formula & system & functional & remark & first (lowest) phonon-scattering resonance frequency, from phase shifts, whether sharp or broad [THz] \\
\hline
3C-SiC & $\mathrm{Be_{Si}}$, q = -1, spin S = 1/2 & HSE06 (partly with r2SCAN force constants) + T-matrix & not checked against measurements; the defect's scattering is probably a little low; a charged defect's resonance can depend on the cell's size; leaves out scattering by the defect's spin or reorientation; from a small supercell, whose images affect the defect strongly & 12 \\
MgO & $\mathrm{P_{O}}$, charge state -1 & r2SCAN + T-matrix & not checked against measurements; the defect's scattering is probably a little low; a charged defect's resonance can depend on the cell's size & 6.0 \\
β-Ga$_{2}$O$_{3}$ & vacant O lattice site, 3-coordinated O site (two tetrahedral Ga neighbors), q = 0 & r2SCAN + T-matrix & not checked against measurements; a lower structure may have been missed; this charge state may not be the stable one & 3.4 \\
AlN & $\mathrm{B_{i}}$, charge state +1 & HSE06 (partly with r2SCAN force constants) + T-matrix & not checked against measurements; the defect's scattering is probably a little low; a charged defect's resonance can depend on the cell's size & 5.4 \\